Calculated properties

At the DFT-PBE level, a sheet of Al3Ga5Te2Se2S4 shows an enthalpy of mixing from the two-dimensional end members Al4TeSeS2 and Ga4TeSeS2 of the same structure type of -3.434 meV atom⁻¹.